Simulation summary

Fr<sub>2</sub>AgF<sub>6</sub> (francium silver fluoride) (I4/mmm, #139) was studied in r2SCAN, where its formation energy equals -1.99 eV per atom.